According to HSE06, a substitutional silver impurity at the boron site in zinc-blende BP (remark: less sure for a partly filled d or f shell) has a donor level (+/0) above Ev of 0.53 eV, a donor ionization energy (+/0) of 1.43 eV, an acceptor ionization energy (0/-) of 1.06 eV and an acceptor level (0/-) below Ec of 0.90 eV.
At the PBEsol on rescaled r2SCAN geometries level, a free-standing 1.49 nm diameter [110] nanowire of AuAl2 (Fm-3m) (41 atoms per repeat, as Al27Au14) (remark: not checked against measurements; partly reconstructed from the ideal cut) shows an excess energy with respect to bulk at 0 K with metallic gold as the reference for surplus atoms of 0.401 eV/atom and an excess energy per unit nominal surface area at 0 K with metallic gold as the reference for surplus atoms of 1.33 J/m2.
According to r2SCAN+rVV10 with HSE06 band edges, a substitutional tin impurity at the sulfur site in Ge4Se3S (P-1, no. 2) (alloy with an ordered atomic arrangement) (remark: a further charge may be stable; a charge may not be stable) has a maximum stable charge state, q_max of 4 e.
According to r2SCAN, a Ga atom (with a share of the trapped electrons; neighbours O at 1.85, 1.86 and 1.93 Å; nearest metal Ga at 2.37 Å; 2.02 Å from the defect) at an O vacancy (charge 0; the missing O was bonded to 2 Ga and 1 Zn; nearest metals Ga at 1.0 Å, Ga at 2.0 Å, Zn at 2.4 Å, Zn at 3.1 Å and Zn at 3.6 Å) in amorphous In-Ga-Zn-O (In:Ga:Zn = 1:3:6) (remark: a learned potential made the glass) has a defect-induced increase in the s-electron population of the atom's sphere of 0.09.
At the r2SCAN level, P segregant at the N-terminated Mo(110)/WC-type TaN(0001) coincidence interface (solute coverage 1 atom per 1.05 nm², 15:14 coincidence cell, 0.4° rotation, TaN strained 1.4% and -0.7%) (remark: not checked against measurements; an idealized interface, with no sites tried inside the TaN; the fracture surfaces are metastable) shows a solute free-surface segregation energy, TaN fracture surface vs bulk Mo substitutional site (negative if favourable) of -1.49 eV.
At the RPBE//rev-vdW-DF2 level, the dissociation of adsorbed SiF into adsorbed F and Si on Ir(100) shows an ETS − EIS, with the adsorbed reactant as initial state of 2.42 eV.
At the optB86b-vdW level, a bilayer of GaSe-type GaInS2 (S-Ga-In-S from the bottom) on PtSe2 in AbC AccA stacking (stacking sequence read from the bottom up, capital letters denote anions, lattice-matched by strain) (remark: not checked against measurements) shows a valence band edge referenced to the upper vacuum level of -5.963 eV and an EC − E_vac,top of -4.705 eV.
At the PBEsol on HSE06 geometries level, a substitutional carbon impurity at the nitrogen site complexed with a substitutional silicon impurity at the boron site in c-BN (charge +1, spin 1/2, about C3v symmetry, nucleus: Si with 3 N at 1.69 Å and 1 C at 1.74 Å, part of the defect, 1.74 Å from the atom with the most spin) (remark: probably depends on the cell's size; the isotropic part lacks core polarization) shows an isotropic HFCC of ²⁹Si of -48.7 MHz and a ²⁹Si anisotropic hyperfine parameter b (with A∥ = a + 2b) of -10.4 MHz.
At the RPBE level, Hf segregant at the Ti-terminated Rh(111)/TiN(111) coincidence interface (solute coverage 1 atom per 1.00 nm², 16:13 coincidence cell, 13.9° rotation, TiN strained -0.4% and -0.4%) (remark: not checked against measurements; an idealized interface, with no sites tried inside the TiN) shows a segregation energy at the most stable site, relative to a substitutional site in bulk Rh (negative = favorable segregation) of 0.02 eV.
At the r2SCAN level, a free-standing 0.59 nm diameter [001] nanowire of ZrSi2 (Cmcm) (6 atoms per repeat, as Zr2Si4, 300 K, current along the wire) (remark: not checked against measurements; magnetic here, unlike the bulk, perhaps spuriously) shows a ballistic conductance of 2.51 G₀, a ballistic conductance per unit cross-sectional area of 0.708 ×10¹⁵ S/m², a (G_bal/A)/(G_bal/A)_bulk of 1.89, a relative conductivity σ/σ_bulk (constant-τ approximation, same τ for both) of 1.64 and a percentage of ballistic conductance carried by majority-spin electrons of 80 %.
At the r2SCAN+rVV10 level, the reaction O-H* + O-Sn(NMe2)3* → (O)2Sn(NMe2)2* + HNMe2 (later ligand exchange; following O-H* + Sn(NMe2)4 → O-Sn(NMe2)3* + HNMe2; the grafted Sn is bonded to one O of the surface) on (101) surface of α-cristobalite SiO2 with 4.9 Q³ silanols per nm² (simulation cell of area 1.63 nm²) (remark: not checked against measurements) shows a reaction energy ΔE with the products at infinite separation of 0.04 eV, a reaction energy at the most stable site found, to the separated products of -0.09 eV, a ΔEr to the adsorbed state, before desorption of -0.27 eV and an energy required to desorb the gaseous product of 0.32 eV.
According to HSE06, a substitutional gallium impurity at the zirconium site in monoclinic ZrO2 (spin state with total moment 1 μB for defect charge 0 and 0 μB for defect charge -1) (remark: the same atoms are lower as another defect; from an extrapolated curve; such barriers missed their lab check, and real ones can be far lower) has an Eb (Marcus), electron capture, q = 0 of 2.03 eV.
According to harmonic transition-state theory on RPBE//rev-vdW-DF2, NO* → N* + O* on Al-terminated D0₂₃-ZrAl3(110) has a base-10 logarithm of the forward reaction rate constant in s⁻¹ at 200 °C of 11.8, a base-10 logarithm of the forward reaction rate constant in s⁻¹ at 300 °C of 12.1, a base-10 logarithm of the forward reaction rate constant in s⁻¹ at 400 °C of 12.3 and a log10 kb (s⁻¹ per site, unit coverages) at 300 °C of -18.0.
At the DD-RSH-CAM level, a substitutional cobalt impurity at the tantalum site in anosovite-type Ta3N5 (4c site, 6-fold coordinated by nitrogen, average site–N distance 2.08 Å) (remark: this charge state isn't settled) shows a nearest-neighbor Co-N distance (charge state -3) of 2.04 Å and a Co displacement from the ideal lattice site, charge state -3 of 0.09 Å.
At the HSE06 level, a N3≡Ga• dangling bond near the SiO2/Al0.25Ga0.75N polar-face interfaces (0.6 Å into the Al0.25Ga0.75N from interface 1, the metal face, (0001), of Al0.25Ga0.75N against SiO2, total charge 0, reaction: Ga-F + H2O → Ga-OH + HF) (remark: one path at one site in one model; more than one step, with one saddle converged; not checked against measurements) shows an Ea,fwd of 1.21 eV.
According to r2SCAN+rVV10, ZrSSe stacked AbC AcB on a SnS2 layer, its Se side down and S side up (Se-Zr-S) (stacking sequence read from the bottom up, capital letters denote anions, lattice-matched by strain) (remark: not checked against measurements) has an interlayer separation measured between the facing planes of atoms of 3.143 Å, a potential step (top vacuum minus bottom vacuum) of 110.6 mV, an interlayer shear mode of rigid layers of 15.1 cm-1, a wavenumber of the rigid-layer breathing mode of 32.7 cm-1 and an areal density of electrons transferred from the bottom to the top layer of -2.25 ×10¹² cm⁻².